{"compound": "Ga4TeSe2S", "space_group": "P3m1", "system": "-1.2% biaxial strain in the (0001) plane", "method": "PBE+D3(BJ)", "energy relative to the unstrained structure [meV/atom]": 2.429, "direction-averaged in-plane stress σip (positive for tension) [GPa]": -1.326}
{"compound": "Pt3IrSi4", "space_group": "Pm", "system": "+1.5% biaxial strain in the (001) plane", "method": "MACE-MPA-0 (machine-learned potential)", "energy relative to the unstrained structure [meV/atom]": 5.796, "direction-averaged in-plane stress σip (positive for tension) [GPa]": 3.986}
{"compound": "GaAlO3", "space_group": "Cm", "system": "+1.5% biaxial strain in the (100) plane", "method": "DFT (PBEsol)", "energy relative to the unstrained structure [meV/atom]": 3.512, "direction-averaged in-plane stress σip (positive for tension) [GPa]": 3.910}
{"compound": "theta-Al2O3", "system": "+1.6% uniaxial strain along [010], other dimensions held", "method": "rigid-ion Morse (force field)", "energy relative to the unstrained structure [meV/atom]": 2.681, "uniaxial tensile stress (negative in compression) [GPa]": 5.896}
{"compound": "ordered W0.5Mo0.5O3", "space_group": "P21/m", "system": "+3% biaxial strain in the (001) plane", "method": "DFT (PBE)", "remark": "doubtful", "energy relative to the unstrained structure [meV/atom]": 18.04}
{"compound": "ordered In0.75Ga0.25N", "space_group": "Pm", "system": "+2% uniaxial strain along [010]", "method": "DFT (PBEsol)", "energy relative to the unstrained structure [meV/atom]": 2.876, "uniaxial tensile stress (negative in compression) [GPa]": 3.224}
{"compound": "AuCu2", "space_group": "P-3m1", "system": "-2% uniaxial strain along [0001]", "method": "DFT (LDA)", "remark": "doubtful", "energy relative to the unstrained structure [meV/atom]": 3.560}
{"compound": "ordered In0.5Ga0.5Se", "space_group": "P3m1", "system": "+1.5% uniaxial strain along [11-20]", "method": "PET-MAD-S 1.6+D3(BJ) (machine-learned potential)", "energy relative to the unstrained structure [meV/atom]": 1.200, "uniaxial tensile stress (negative in compression) [GPa]": 0.991}
{"compound": "ordered SnS1.5Te0.5", "space_group": "R-3m", "system": "+2% uniaxial strain along [11-20]", "method": "PET-OMAD-S (machine-learned potential)", "energy relative to the unstrained structure [meV/atom]": 1.542, "uniaxial tensile stress (negative in compression) [GPa]": 0.947}
{"compound": "BiSbSe3", "system": "sheet, +2% uniaxial strain along a shortest lattice vector, other dimensions held", "method": "PET-OMAD-S (machine-learned potential)", "energy relative to the unstrained structure [meV/atom]": 1.828, "uniaxial stress (tension positive) [N/m]": 1.008}
{"compound": "Ba2SnTiO6", "space_group": "P4/mmm", "system": "-1% biaxial strain in the (110) plane", "method": "PET-OMat-S (machine-learned potential)", "energy relative to the unstrained structure [meV/atom]": 2.779, "direction-averaged in-plane stress σip (positive for tension) [GPa]": -3.262}
{"compound": "ordered Ga0.5Al0.5P", "space_group": "R3m", "system": "-3% biaxial strain in the (0001) plane", "method": "DFT (PBE)", "energy relative to the unstrained structure [meV/atom]": 21.35, "direction-averaged in-plane stress σip (positive for tension) [GPa]": -5.650}
{"compound": "MgCdF4", "space_group": "Cmmm", "system": "+1% biaxial strain in the (001) plane", "method": "PET-MAD-S 1.6 (machine-learned potential)", "energy relative to the unstrained structure [meV/atom]": 1.110, "direction-averaged in-plane stress σip (positive for tension) [GPa]": 1.364}
{"compound": "CuAu-ordered In0.5Ga0.5Sb", "system": "+0.5% biaxial strain in the (001) plane", "method": "DFT (LDA)", "energy relative to the unstrained structure [meV/atom]": 0.208, "direction-averaged in-plane stress σip (positive for tension) [GPa]": 0.362}
{"compound": "Li2TaNbO6", "space_group": "I4mm", "system": "+1.5% biaxial strain in the (001) plane, other dimensions held", "method": "MS2", "energy relative to the unstrained structure [meV/atom]": 5.839, "direction-averaged in-plane stress σip (positive for tension) [GPa]": 5.231}
{"compound": "alpha-quartz GeO2", "space_group": "P3221", "system": "-0.75% biaxial strain in the (11-20) plane", "method": "DFT (PBE)", "energy relative to the unstrained structure [meV/atom]": 0.606, "direction-averaged in-plane stress σip (positive for tension) [GPa]": -0.649}
{"compound": "ordered RuGe0.25Si0.75", "space_group": "R3", "system": "+2.4% uniaxial strain along [0001], other dimensions held", "method": "DFT (r2SCAN)", "energy relative to the unstrained structure [meV/atom]": 8.724, "uniaxial tensile stress (negative in compression) [GPa]": 8.704}
{"compound": "ThPt2Si2", "space_group": "I4/mmm", "system": "-2.4% biaxial strain in the (100) plane", "method": "PET-MAD-S 1.6 (machine-learned potential)", "energy relative to the unstrained structure [meV/atom]": 17.74, "direction-averaged in-plane stress σip (positive for tension) [GPa]": -6.840}
{"compound": "PtSe2", "system": "sheet, +2.4% biaxial strain in its plane", "method": "DFT (PBEsol)", "energy relative to the unstrained structure [meV/atom]": 12.88, "avg. in-plane σ2D (tension > 0) [N/m]": 2.154}
{"compound": "CaIn2Si2", "space_group": "P4mm", "system": "+2% biaxial strain in the (001) plane, other dimensions held", "method": "PET-MAD-S 1.6 (machine-learned potential)", "energy relative to the unstrained structure [meV/atom]": 6.649, "direction-averaged in-plane stress σip (positive for tension) [GPa]": 1.801}
{"compound": "HfS2", "system": "2D form, +1.5% biaxial strain in its plane", "method": "SevenNet-0 (machine-learned potential)", "energy relative to the unstrained structure [meV/atom]": 4.451, "avg. in-plane σ2D (tension > 0) [N/m]": 1.208}
{"compound": "hexagonal Cr2N", "system": "+0.75% biaxial strain in the (0001) plane", "method": "PET-OMAD-S (machine-learned potential)", "energy relative to the unstrained structure [meV/atom]": 0.983, "direction-averaged in-plane stress σip (positive for tension) [GPa]": 2.196}
{"compound": "wurtzite MgS", "system": "+0.8% biaxial strain in the (0001) plane", "method": "DFT (PBEsol)", "energy relative to the unstrained structure [meV/atom]": 0.748, "direction-averaged in-plane stress σip (positive for tension) [GPa]": 0.666}
{"compound": "Na2Bi2S3Te", "space_group": "Cm", "system": "+1.6% uniaxial strain along [100], other dimensions held", "method": "PET-OMat-S (machine-learned potential)", "energy relative to the unstrained structure [meV/atom]": 0.978, "uniaxial tensile stress (negative in compression) [GPa]": 0.709}